Computed values

- HfNb2Pt (P42/mmc): PET-OMat-S (machine-learned potential) formation enthalpy -0.45 eV atom⁻¹
- Lu6Pb3O2 (I4/mmm): hybrid DFT (HSE06) volume 23.3 Å³ per atom
- AcLuS3 (#63): DFT (r2SCAN) electron effective mass 0.48 mₑ
- indium monoselenide (#12), (100) plane strained biaxially by +1.5%: rVV10 (remark: doubtful: it relaxed to a cell whose proportions differ from the given one's by over 8%) strain energy E_s 1.954 meV per atom, average in-plane normal stress (+ tensile, − compressive) 0.730 GPa
- Cl2Sr2Te (#164): GLLB-SC (remark: doubtful) hole eff. mass (directional harmonic avg.) 0.923 mₑ
- BaBrHS (#186), lattice parameters set to BaHSI values: hybrid DFT (HSE06) calculated band gap 4.93 eV
- Mo2Ag2Cu (I4mm): PET-OMat-S (machine-learned potential) bulk modulus K 156 GPa
- CdNbNi2 (#123): hybrid DFT (HSE06) (remark: without LO-TO splitting) top zone-centre optical mode 245 cm^-1